Simulation summary

## NbS2H, P_{S} center in a sheet, sublattice concentration 1/18
DFT-HSE06 results
remark: doubtful
electron affinity (EA): 6.13 eV

## NaScTiSnO6 in R3
MACE-MPA-0 (machine-learned potential) results
average volume per atom: 11.8 Å³/atom

## D022 NbAl3
rSCAN results
electronic density of states near the Fermi level (within about 0.4 eV): 0.158 states/eV per atom

## Y2Ni2Sn in Immm, (010) facet, film thickness 11.1 Å
DFT-HSE06 results
remark: doubtful: it includes the strain energy of another functional's geometry
surface energy γ: 1.26 J/m^2

## MoFePt14 in P4/mmm, Mo_{Pt}⁰ center (site 3 of 5), 32 atoms/cell
DFT-PBEsol results
remark: doubtful
net spin magnetisation per cell: 8.73 μB

## Ta2WSe2Te4 in P3m1, Vac_{Ta}⁰ center (site 1 of 2), 36 atoms/cell
rVV10 results
remark: doubtful: the cells may differ in a second way, such as a distortion that only some of them made, so their differences needn't come from the stated change
electronic density of states near the Fermi level (within about 0.4 eV): 0.481 states/eV per atom

## IrNiCu2 in P4mm, (110) facet, film thickness 5.5 Å
DFT-PBEsol results
electronic density of states near the Fermi level (within about 0.2 eV): 1.295 states/eV per atom

## ordered Hg0.2Zn0.8Se0.6S0.2Te0.2 in Pm
optB88-vdW results
remark: doubtful: it includes the strain energy of another functional's geometry
ΔE_mix vs. R3m HgZn4Se4Te and R3m HgZn4S4Te: 5.233 meV atom⁻¹

## LaScAgGa in F-43m, (110) facet, film thickness 12.6 Å
DFT-PBEsol results
electronic density of states near the Fermi level (within about 0.2 eV): 0.949 states/eV per atom

## Cs2SiH6 in Fm-3m
DFT-r2SCAN results
average volume per atom: 17.2 Å³/atom

## BaCaB4F16 in C2/m
DFT-HSE06 results
electron band mass: 0.93 mₑ

## cubic spinel CuRh2O4, F_{O} center, sublattice concentration 1/16
vdW-DF results
remark: doubtful: it includes the strain energy of another functional's geometry
energy of substitution: -0.62 eV